First-principles data

* Cs$_2$MnTe$_2$ in Ibam, (001)-oriented surface: DFT (r2SCAN) (remark: on (001), next to Mn) E$_{ads}$(dissociated CH$_4$, adjacent fragments, r2SCAN) 0.24 eV
* La2Cu7Ga3 in P2/m, (001) surface: DFT (r2SCAN) (remark: on the LaGa side of (001), C next to La, H to Cu and La) E$_{ads}$(dissociated CH$_4$, adjacent fragments, r2SCAN) 0.22 eV
* ScVGe in I4/mmm, (001) surface: DFT (r2SCAN) (remark: on (001), next to Sc) E$_{ads}$(dissociated CH$_4$, adjacent fragments, r2SCAN) 1.26 eV
* SrGa$_2$As$_2$ in P2/m, (210)-oriented surface: DFT (r2SCAN) (remark: on (210), C next to Ga, H to As) E$_{ads}$(dissociated CH$_4$, adjacent fragments, r2SCAN) 0.79 eV
* Sc$_5$Ge$_3$ in P6$_3$/mcm, (10-12)-oriented surface: DFT (r2SCAN) (remark: on (10−12), nearest to Ge and Sc) E$_{ads}$(dissociated CH$_4$, adjacent fragments, r2SCAN) -0.29 eV
* Nd$_3$Au$_3$Bi$_4$ in I-43d, (110)-oriented surface: DFT (r2SCAN) (remark: on (110), C next to Nd, H to Au and Nd) E$_{ads}$(dissociated CH$_4$, adjacent fragments, r2SCAN) 0.88 eV
* MnAl$_3$ in I4/mmm, (112)-oriented surface: DFT (r2SCAN) (remark: on (112), C next to Al, H to Mn) E$_{ads}$(dissociated CH$_4$, adjacent fragments, r2SCAN) 0.71 eV
* monoclinic Cu$_6$Sn$_5$, (112)-oriented surface: DFT (r2SCAN) (remark: on (112), C next to Sn, H to Cu) E$_{ads}$(dissociated CH$_4$, adjacent fragments, r2SCAN) 0.39 eV
* YCuAl$_2$ in R-3m, (02-21)-oriented surface: DFT (r2SCAN) (remark: on (02−21), nearest to Al and Y) E$_{ads}$(dissociated CH$_4$, adjacent fragments, r2SCAN) 0.06 eV
* MgPt$_4$Cu in Cmmm, (010)-oriented surface: DFT (r2SCAN) (remark: on (010), nearest to Pt) E$_{ads}$(dissociated CH$_4$, adjacent fragments, r2SCAN) 0.18 eV
* TiMnGa2 in P4/mmm, (111) surface: DFT (r2SCAN) (remark: on (111), C next to Ga and Ti, H to Ga, Mn and Ti) E$_{ads}$(dissociated CH$_4$, adjacent fragments, r2SCAN) 0.59 eV
* hexagonal ReB$_2$, (0001)-oriented surface: DFT (r2SCAN) (remark: on the Re side of (0001), nearest to Re) E$_{ads}$(dissociated CH$_4$, adjacent fragments, r2SCAN) -0.51 eV
* Hf$_6$Os$_7$Al$_{16}$ in Fm-3m, (111)-oriented surface: DFT (r2SCAN) (remark: on the Hf side of (111), C next to Al and Hf, H to Hf) E$_{ads}$(dissociated CH$_4$, adjacent fragments, r2SCAN) -1.56 eV
* CaTi$_3$N$_4$ in I4/mmm, (100)-oriented surface: DFT (r2SCAN) (remark: on (100), C next to Ti, H to N) E$_{ads}$(dissociated CH$_4$, adjacent fragments, r2SCAN) 0.68 eV
* Cu2CdGeSe3S in Cm, (010) surface: DFT (r2SCAN) (remark: on (010), C next to Cd and Cu, H to Se) E$_{ads}$(dissociated CH$_4$, adjacent fragments, r2SCAN) 1.00 eV
* Be4Te3Se in P-4m2, (114) surface: DFT (r2SCAN) (remark: on (114), C next to Be, H to Te) E$_{ads}$(dissociated CH$_4$, adjacent fragments, r2SCAN) 1.45 eV